Calculated properties

compound, case, functional, result
gaseous GaMe2(SiCl3), -, PBE0-D3(BJ), Ga-C internuclear separation (center-ligand) 1.951 Å; Ga-Si internuclear separation (center-ligand) 2.420 Å; IAO atomic charge at the Ga center 0.69 e; QTAIM charge on the central Ga 1.12 e
gaseous GaMe2(OEt), name: ethoxodimethylgallium, ωB97X-D3(BJ), distance from the gallium centre to a ligand carbon atom 1.963 Å; r(Ga-O) 1.799 Å; C–Ga–C angle 130 °; smallest C–Ga–O bond angle 114 °; maximum C-Ga-O angle 116 °